formula	space group	case	method	remark	result
gaseous MnCp(OH)	-	name: (cyclopentadienyl)(hydroxo)manganese	B2GP-PLYP-D3(BJ)//ωB97X-D3(BJ)	not checked against measurements	ionization energy without geometry relaxation 8.17 eV
zincblende SiGe	-	technetium dopant on a silicon site (TcSi), an ordered alloy, net spin 1 μB at charge 0 and 0 μB at charge -1	r2SCAN + one-dimensional multiphonon theory with HSE06 coupling	from an extrapolated curve; other routes probably dominate; such values missed their lab check badly, and real capture can be far faster	direct multiphonon hole capture cross-section at 300 K, charge state -1 2.3e-21 cm²
Ga/La co-substituted wurtzite AlN with cation-site fractions of 12.5% Ga and 12.5% La	-	stress-free, one quasi-random Al36Ga6La6N48 cell	HSE06 hybrid DFT	the same calculation in r2SCAN+rVV10 missed its lab check	basal-plane high-frequency permittivity ε∞,11, 3 ∥ c 4.88; optical dielectric constant along the c-axis 4.99
RhOCl⁻(g) → RhCl(g) + O⁻(g)	-	-	ωB97M-V//ωB97X-D3(BJ)	not checked against measurements; unsure, as CCSD(T) disagrees	0 K dissociation energy 5.10 eV
Si	No. 227	struck Si lattice atom, bonded to 4 Si, 144-atom cell at 0 K, kicked along [0.77 -1 0.16], 43° from pointing at a bonded neighbour, on a line that passes 0.7 Å from the Si atom 3.8 Å ahead	r2SCAN molecular dynamics	-	peak displacement of the struck atom (6.91 eV recoil) 1.97 Å; peak displacement of the struck atom (8.29 eV recoil) 2.34 Å; peak displacement of the struck atom (9.95 eV recoil) 2.76 Å; peak displacement of the struck atom (11.9 eV recoil) 3.21 Å; peak displacement of the struck atom (13.1 eV recoil) 3.56 Å; peak displacement of the struck atom (14.3 eV recoil) 5.07 Å
SiCl₃F* → SiCl₃* + F* step on the Si-terminated RhSi(011) slab (MnP prototype, axes b < a < c)	-	-	rev-vdW-DF2	not checked against measurements	ΔE of reaction with adsorbates at infinite separation -1.15 eV
SiH3(NMe2) adsorbed on bare Cu2O(111)	-	coverage 0.81 per nm², reacted: split into SiC2H8N (on Cu and O) and H (on Cu), 1 Si-H bond opened	ωB97M-V//r2SCAN+rVV10	not checked against measurements; other products may be lower	adsorption energy with surface reaction, referenced to the gas-phase molecule (exothermic negative) -2.62 eV
the third transition state in the aqueous cleavage of the Si-O bond of SiF3-OGe(OH)3 (a cluster model of SiGe's oxide) by HF2⁻	-	3 further explicit waters, etchant at 1 mol/L, associative path; at this point: Si-O breaks	ωB97M-V/SMD//B3LYP-D4	-	Si(central)–O(leaving) Wiberg index 0.04; IAO atomic charge at the Si centre 2.08 e; IAO partial charge of the leaving oxygen atom -0.88 e
F⁺ fragment ion production via e⁻ + GaH₂F → GaH₂ + F⁺ + 2e⁻ in the gas phase	-	-	PBE0-D3(BJ)//ωB97X-D3(BJ)	not checked against measurements	thermochemical threshold at 0 K 22.94 eV
the reaction Rh(PF3)* → Rh* + PF3* on Rh(211)	-	-	r2SCAN+rVV10//rev-vdW-DF2	this method puts whole depositions too far uphill; the slab's lower magnetic state isn't used	ΔE of reaction with adsorbates at infinite separation -0.09 eV
dissociation of CH₂CCC* into CH₂C* and C2* on the Ni/Si-terminated NiSi(111) surface precovered with 13.0 Si atoms per nm²	-	1.16 nm² cell	RPBE//rev-vdW-DF2	the surface itself rearranges	ETS − EIS, with the adsorbed reactant as initial state 1.45 eV; reverse Ea relative to isolated adsorbed products 1.13 eV
OH⁻ formation from gaseous PH₂(OH) by electron-induced ion-pair dissociation, leaving PH₂⁺	-	-	CCSD(T)//ωB97X-D3(BJ)	not checked against measurements	thermochemical threshold at 0 K 11.76 eV
amorphous Si3N4 with 4.3 NH2 and 4.3 NH per nm², carrying the product of N-H* + MoOF4 → N-MoOF3* + HF	-	reaction MoOF3* + H2 → MoHF3(OH)*, 1.16 nm² cell, gas at 10 Pa	transition-state theory on rev-vdW-DF2//r2SCAN+rVV10	not checked against measurements; its edge-sharing tetrahedra may be unusually reactive; one patch of a glass that a learned potential made; the slab has a lower form; with estimated vibrations	log10 of the first-order rate constant for reaction of the adsorbed species, in s⁻¹, at 250 °C -9.6
Al₂Cu	No. 140	freestanding 0.8-nm-thick (100)-oriented thin film, 8 atomic layers, both faces Al-terminated and cut 1.09 Å above the next Al layer, with 3.5 F atoms/nm² adsorbed in an ordered layer on the top face	r2SCAN meta-GGA	-	relaxed interlayer distance between layers 1 and 2 from the top 0.951 Å; relaxed interlayer distance between layers 2 and 3 from the top 0.834 Å; relaxed interlayer distance between layers 3 and 4 from the top 1.036 Å
gas-phase dissociative electron attachment e⁻ + HfCp2F → HfCpF + Cp⁻	-	-	B2GP-PLYP-D3(BJ)//ωB97X-D3(BJ)	not checked against measurements	thermochemical threshold at 0 K 2.83 eV
Zr₃As₂	No. 62	r2SCAN structure, axes b < c < a	r2SCAN + Boltzmann transport with a constant mean free path	not checked against measurements	Δρ⊥/ρ0 (orbital, averaged over three axes, Bλ = 100 T·nm) 5.3 %; Δρ⊥/ρ0 (orbital, averaged over three axes, Bλ = 1000 T·nm) 110 %; longitudinal orbital MR (three-axis average, field × mean free path = 100 T nm) 2.4 %; longitudinal orbital MR (three-axis average, field × mean free path = 1000 T nm) 30 %
a proton bound to O at the 180° domain wall on (11-20) in wurtzite ZnO	-	the armchair inversion boundary, charge +1, one defect per 116 Å² of wall	LDA on r2SCAN+rVV10 geometries	not checked against measurements; the defect partly reverses its neighbours; uncorrected for its images' field, which can attract the wall	defect binding energy at the domain wall, where positive values favor binding 0.359 eV; absolute energy difference between the two domains 0.000 eV
bond scission of adsorbed CHCHCHCHCHO that gives CHCHCHCHCO* and H* on cobalt (0001)	-	-	r2SCAN+rVV10//rev-vdW-DF2	not checked against measurements	ΔE of reaction with adsorbates at infinite separation 0.05 eV
aqueous equilibrium [SbCl3(OH)]⁻ + Cl⁻ + H⁺ ⇌ [SbCl4(H2O)]⁻	-	-	ωB97M-V/SMD//B3LYP-D4 with 12 explicit outer waters plus a DLPNO-CCSD(T) correction found without them	not checked against measurements, and ωB97M-V/SMD's mean absolute error on binding constants is 1.8 log units	base-10 logarithm of the equilibrium constant at 25 °C -1.1
neutral Ne atom interacting with a neutral Cl atom in vacuum	-	lowest electronic state found, relative to the separate atoms	scalar-relativistic Hartree-Fock	not checked against measurements	energy relative to the separated atoms at R = 2.6 Å 0.126 eV; energy relative to the separated atoms at R = 2.8 Å 0.057 eV
Pt(111) with adsorbed N₂	-	-	r2SCAN+rVV10//rev-vdW-DF2	the same calculation in rev-vdW-DF2 missed its lab check	adsorption energy E_ads (negative = bound) -0.45 eV; energy of formation from NH₃(g) and H₂(g) 1.54 eV
formation of SiCl₃* and Me-amd* from SiCl₃N(C(CH₃)(NCH₃))(CH₃)* on the Ni-terminated (100) facet of δ-Ni₂Si (indexed with b < a < c)	-	Me-amd: N,N'-dimethylacetamidinate	harmonic transition-state theory on rev-vdW-DF2	this method missed its lab check on barriers; a lower, chelated state may have been missed; DFT didn't follow the whole path; further bonds break past the saddle	log10 of the forward rate constant in s⁻¹ at 200 °C 8.8; log10 of the forward rate constant in s⁻¹ at 300 °C 9.4; log10 of the forward rate constant in s⁻¹ at 400 °C 9.8
AlRh	No. 221	isolated [111] nanowire with a diameter of 1.55 nm, made, 74 atoms per repeat, as Al37Rh37	r2SCAN meta-GGA	a slightly lower magnetic state may exist	DOS at EF 0.530 states/(eV atom)
gaseous HfMeCl3	-	name: trichloro(methyl)hafnium	r2SCAN-D4//ωB97X-D3(BJ)	not checked against measurements	ionization energy without geometry relaxation 10.44 eV; ionization energy (adiabatic) 9.60 eV; E(neutral) − E(anion) with both at the neutral equilibrium geometry 0.21 eV; EA_ad 0.76 eV; anion VDE 1.92 eV
wz-AlN containing Mg and Zr at overall cation-site fractions of 25% and 25%, with the dopants filling consecutive (0001) cation layers in turn	-	stress-free, Al24Mg12Zr12N48 cell	r2SCAN meta-GGA	-	piezoelectrically stiffened longitudinal sound velocity along the c axis 8.20 km s⁻¹
oxygen interstitial defect in amorphous In-Ga-Zn oxide of metal composition In:Ga:Zn = 3:1:1	-	at a site where it rests at charge 0 as a peroxide ion, with O bonded to Ga at 1.89 Å, In at 2.23 Å, and O bonded to Zn at 2.03 Å, In at 2.24 Å	r2SCAN meta-GGA	a learned potential made the glass; not checked against measurements, and a related check on crystals missed; one site in one model	transition level (0/2-) above Ev 0.83 eV
Ru(0001) (clean surface)	-	reaction HfCl4 → HfCl3* + Cl* at a full inhibitor layer of butanethiol (bound by BuSH → C4H9S* + ½ H2; 5.7 per nm²), less one molecule per cell,, 1.57 nm² cell	optB88-vdW//r2SCAN+rVV10	not checked against measurements; the top may be a constrained point on the way into the layer	transition-state energy relative to the separated reactants 0.06 eV; TS energy on the inhibited surface relative to that on the uninhibited surface, each at its best site 2.30 eV
Ca/Sn co-substituted wurtzite GaN with cation-site fractions of 12.5% Ca and 12.5% Sn	-	stress-free, one quasi-random Ga36Ca6Sn6N48 cell, single domain	HSE06 hybrid DFT	not checked against measurements	C11 285 GPa; C12 121 GPa; C13 98 GPa; C33 284 GPa; C44 78 GPa
glassy phosphosilicate network of composition Si₃₂P₄O₇₄ with 0.125 P atoms per Si	-	reaction P-O + HF → P-F + H-O of one molecule with one P-O bond, at one 1.57 Å bond picked as typical, with the attacked P bonded to 4 O, and the leaving O to 1 P and 1 Si at an angle of 132° to the bond	transition-state theory on r2SCAN+rVV10	not checked against measurements; the glass is a bond-switching model; other bonds change too; may be several orders of magnitude too high; the highest of 2 saddles; the H passes by way of another atom; a higher saddle may lie on the way; no tunnelling or back reaction	log10(k/s⁻¹) at 25 °C, with the molecule already next to the bond -8.0; log10 of the reaction rate per bond in s⁻¹ at 25 °C, in equilibrium with the gas at 1 bar -9.8
Al–Ce co-doped polar o-phase HfO₂ (Pca2_1) with Al on 6.25% and Ce on 3.12% of cation sites, compensated by vacancies on 1.56% of O sites	-	stress-free, one quasi-random Hf29Al2CeO63 cell, single domain, axis 1 the long one and 3 along the polarization as counted from fluorite	DFT (PBEsol)	not checked against measurements	C44 81 GPa; C55 65 GPa; C66 111 GPa
(101)-oriented α-cristobalite SiO₂ with a single-silanol surface concentration of 4.9 × 10¹⁴ cm⁻²	-	O atom (in a molecule with no bond to the surface; bonded to 2 H; accepting 2 H bonds from O, donating an H bond to O) of intact adsorbed H2O, coverage 0.61 per nm²	HSE06 ΔSCF on r2SCAN+rVV10 geometries	not checked against measurements	O 1s CLS relative to O coordinated to 2 H in an isolated H₂O molecule -0.11 eV
low-density a-InGaZnO₄ (ρ = 4.75 g/cm³)	-	O atom (bonded to 2 In and 1 Ga; 2.76 Å from the defect) at an O vacancy holding one H (charge -1; as H on metal; the missing O was bonded to 2 In and 1 Ga; nearest metals Ga at 1.7 Å, In at 1.9 Å, Ga at 3.3 Å, Zn at 3.6 Å and In at 3.7 Å)	r2SCAN meta-GGA	not checked against measurements; a learned potential made the glass; it may ionize in a larger cell; metals trap two of the electrons, and in HSE06 such forms are almost never as stable as charge +1; without the cell's charged background, about 0.2 eV higher per unit of positive charge; with the core hole its sign may differ	initial-state contribution to the O 1s binding energy shift from the average over O atoms in the defect-free film -0.07 eV; O 1s BE shift (initial state only, same atom, defective minus pristine) 0.09 eV